Calculated properties

When HfAg2Cs2S4 (space group C222, No. 21) (on the lattice of Cs2Na2HfS4) is calculated with DFT-HSE06, the mean NN distance is 2.784 angstrom and the mean bond length between the Ag site and its 4 nearest neighbours is 2.732 angstrom.
When GaRuMnNb (space group F-43m, No. 216) (-4.5% biaxial strain in the (001) plane, other dimensions held) is calculated with DFT-PBEsol, the mean NN distance is 2.536 angstrom, the shortest Nb nearest-neighbour distance is 2.536 angstrom and the distance from Nb to its farthest first-shell neighbor is 2.536 angstrom.
When InSnCrCl6 (space group P3) (+1.5% shear strain between [1-100] and [11-20]) is calculated with r2SCAN+rVV10, the mean NN distance is 2.471 angstrom, the shortest Sn nearest-neighbour distance is 2.690 angstrom and the distance from Sn to its farthest first-shell neighbor is 3.157 angstrom.
We ran DFT-r2SCAN on a two-dimensional (2D) nanosheet of Pt3S2Te2Se2 (+1% biaxial strain in its plane) and found that its mean NN distance is 2.484 angstrom, its geometric thickness (center to center of the outermost atoms) is 3.251 angstrom, its shortest Pt nearest-neighbour distance is 2.395 angstrom and its distance from Pt to its farthest first-shell neighbor is 2.692 angstrom.
When CoAg2GeSe4 (space group Pmn2_1, No. 31) (spins up-down-up-down) is calculated with DFT-PBEsol, the mean NN distance is 2.393 angstrom.
We ran DFT-r2SCAN on Pb3CdSe4 (space group P4/mmm) (+2% biaxial strain in the (100) plane, other dimensions held) and found that its mean NN distance is 2.950 angstrom, its shortest Cd nearest-neighbour distance is 2.853 angstrom and its distance from Cd to its farthest first-shell neighbor is 3.078 angstrom.
We ran DFT-r2SCAN on Fe5Ga7 (space group I4mm) (on the lattice of Fe5Sn7) and found that its mean NN distance is 2.622 angstrom and its Ga-site bond distance averaged over the first neighbor shell is 2.886 angstrom.
We ran DFT-HSE06 on ordered Mg0.5Cd0.5S (space group P-4m2, No. 115) (on the lattice of MgCdSe2) and found that its mean NN distance is 2.600 angstrom and its mean bond length between the S site and its 4 nearest neighbours is 2.619 angstrom.
We ran rVV10 on MnTe (space group P4/nmm) (on the lattice of CoTe) and found that its mean NN distance is 2.575 angstrom and its mean bond length between the Mn site and its 8 nearest neighbours is 2.624 angstrom.
We ran DFT-PBEsol on Al3AuSc2 (space group P3m1, No. 156) (on the lattice of Sc2AuGa3) and found that its mean NN distance is 2.640 angstrom and its Al-site bond distance averaged over the first neighbor shell is 2.815 angstrom.
We ran DFT-r2SCAN on Pb2Rh (space group Fddd, No. 70) (on the lattice of RhIn2) and found that its mean NN distance is 2.743 angstrom and its mean bond length between the Pb site and its 4 nearest neighbours is 2.805 angstrom.
When Ti2Se3 (space group R-3m, No. 166) (+2% uniaxial strain along [11-20], other dimensions held) is calculated with r2SCAN+rVV10, the mean NN distance is 2.559 angstrom, the shortest Ti nearest-neighbour distance is 2.550 angstrom and the distance from Ti to its farthest first-shell neighbor is 2.614 angstrom.